Calculated properties

Q: What does r2SCAN on HSE06 geometries give for a substitutional Au atom next to a substitutional Se atom in Si (charge +2, spin 1/2, about Cs symmetry, nucleus: Si with 4 Si at 2.35 to 2.37 Å, 7.82 Å from the atom with the most spin, mean of 2 alike) (remark: the isotropic part lacks core polarization)?
A: The Si-29 contact hyperfine constant is -11.8 MHz and the anisotropic part b of the silicon-29 hyperfine interaction (where A∥ = a + 2b) is -2.69 MHz.

Task: estimate the LAK on r2SCAN+rVV10 geometries result for 2H-MoSe2:F (P63/mmc, [F] = 3.2×10²⁰ cm⁻³, 1% of Se sites) (bulk layered crystal, periodic array of neutral dopants, at the undoped r2SCAN+rVV10 lattice, site symmetry m, no spin-orbit coupling) (remark: not checked against measurements; another form is close in energy, and other methods may prefer it).
Answer: ΔEV on doping (host-core aligned) -0.003 eV, Bloch character retained by the valence band edge 99 %, atom-projected weight of F at the valence band edge EV 0.1 %, Ev(minority spin) − Ev(majority spin) 0.009 eV, shift of the conduction band minimum on doping, referenced to the host atomic cores -0.001 eV and spectral weight retained by the conduction band edge 90 %

Task: estimate the DFT (r2SCAN) result for an O atom (bonded to 4 Ga; 3.78 Å from the defect) at an O vacancy holding two H (charge +2; as one H on metal and a hydroxyl; the missing O was bonded to 3 Ga; nearest metals Ga at 1.8 Å, Ga at 2.0 Å, Ga at 2.2 Å, Ga at 3.1 Å and Zn at 3.6 Å) in a-GaZnO (Ga:Zn = 5:1) (remark: not checked against measurements; a learned potential made the glass; without the cell's charged background, about 0.2 eV higher per unit of positive charge; with the core hole its sign may differ).
Answer: O 1s binding energy shift in the initial-state approximation, relative to the O mean in the pristine film 0.59 eV and initial-state O 1s core-level binding energy shift relative to the same atom in the defect-free structure 0.16 eV

Task: estimate the hybrid DFT (HSE06) result for substitutional As on the O site in rhombohedral BaO3Ti (space group R3m) (with the pure elements as reservoirs) (remark: not checked against measurements).
Answer: defect formation energy ΔHD,q (q = +3, EF = EV) 0.36 eV

Q: What does harmonic transition-state theory on optB88-vdW//rev-vdW-DF2 give for the reaction H2* + O* → OH* + H* on Si-terminated Mo3Si(110) precovered with 14.8 Si per nm² (1.35 nm² cell) (remark: the same calculation in rev-vdW-DF2 missed its lab check on clean surfaces' barriers; the surface itself rearranges; the layer has a lower arrangement that the search missed; the barrier may be too high, as the path starts above the reactants' lowest state; a lower path, on which other bonds change too, may exist)?
A: The log10 of the forward rate coefficient in s⁻¹ per surface site at 200 °C, for unit coverages of the reactants is -12.6, the log10 of the forward rate coefficient in s⁻¹ per surface site at 300 °C, for unit coverages of the reactants is -8.9, the log10 of the forward rate coefficient in s⁻¹ per surface site at 400 °C, for unit coverages of the reactants is -6.2 and the log10(k_rev/s⁻¹) at 300 °C, per site at unit coverages is -2.2.

Task: estimate the ωB97M-V/SMD//B3LYP-D4 with no outer waters result for [Ni(C2H8N2)3]2+ (solvent: water) (octahedral, triplet, ligand bound by 6 amine N; ligand, in any protonation state: ethylenediamine).
Answer: Ni IAO atomic charge 1.27 e, mean intrinsic atomic orbital charge per ethylenediamine ligand 0.24 e, most positive H atomic charge (IAO) 0.322 e and Nα − Nβ on Ni 1.68

Task: estimate the harmonic transition-state theory on rev-vdW-DF2 result for the reaction BH3* → BH2* + H* on Rh(111) precovered with 2.5 Me-amd per nm² (1.57 nm² cell, Me-amd: N,N'-dimethylacetamidinate) (remark: this method missed its lab check on clean surfaces' barriers).
Answer: log10(k1/s⁻¹), forward step, T = 200 °C 12.6, log10(k1/s⁻¹), forward step, T = 300 °C 12.8, log10(k1/s⁻¹), forward step, T = 400 °C 12.9 and log10(k_rev/s⁻¹) at 300 °C, per site at unit coverages 10.8

Q: What does LAK ΔSCF on r2SCAN geometries give for a Ga atom (neighbours O at 1.85, 1.87, 1.90, 2.00 and 2.03 Å; nearest metal Ga at 2.92 Å; 2.24 Å from the defect) at an O vacancy (charge +2; the missing O was bonded to 3 In and 1 Ga; nearest metals In at 2.2 Å, Ga at 2.2 Å, In at 2.3 Å, In at 2.5 Å and In at 3.3 Å) in a-InGaO (In:Ga = 3:1) (remark: not checked against measurements; a learned potential made the glass; the structure isn't a minimum in HSE06; without the cell's charged background, about 0.2 eV higher per unit of positive charge)?
A: The Ga 2p BE shift vs. mean Ga BE of the defect-free film is 0.17 eV.

Q: What does hybrid DFT (HSE06) give for interstitial carbon close to the interface of Al2O3 with the (0001) face of 4H-SiC (2.8 Å into the amorphous Al2O3 from interface 1, the Si face, (0001), of 4H-SiC against Al2O3, bonded to 1 Al + 2 O at charge +2, bonded to 2 Al + 1 H + 1 O at charge -2) (remark: one site in one model; its rebonding leaves an atom further out short of a bond; the defect moves or rebonds away from this site)?
A: The net magnetic moment (spin only) in charge state -2 is 0.00 μ_B, the d_min of the C atom (bond to H, q = -2) is 1.107 angstrom and the IAO charge of the C atom, charge state -2 is -0.65 e.

Q: What does G0W0@ωB97X-D3(BJ)//ωB97X-D3(BJ) give for gaseous AlCl3(SMe2) (name: trichloro(dimethyl sulfide)aluminium)?
A: The binding energy of occupied level 1, counted from the highest, with levels of like energy grouped is 11.0 eV.

Q: What does r2SCAN ΔSCF give for a Zn atom (neighbours O at 1.80, 1.84 and 2.06 Å; nearest metal Ga at 2.75 Å; 2.06 Å from the defect) at an O vacancy (charge +2; the missing O was bonded to 1 Ga and 3 Zn; nearest metals Ga at 2.0 Å, Zn at 2.1 Å, Zn at 2.6 Å, Zn at 2.7 Å and Ga at 3.2 Å) in amorphous Ga-Zn oxide (Ga:Zn = 1:5) (remark: not checked against measurements; a learned potential made the glass; without the cell's charged background, about 0.2 eV higher per unit of positive charge)?
A: The Zn 2p BE shift vs. mean Zn BE of the defect-free film is 1.51 eV.

Task: estimate the TASK result for H at an interstitial site near the interface between (001)-oriented bixbyite In2O3 and an amorphous Al2O3 overlayer (2.6 Å into the bixbyite In2O3 from interface 2, bonded to 1 O at charge +1, bonded to 1 In at charge -1) (remark: one site in one model; a metastable level in HSE06; the same calculation in HSE06 missed its lab check).
Answer: charge-transition level (0/-1) above the valence band edge of bixbyite In2O3 1.63 eV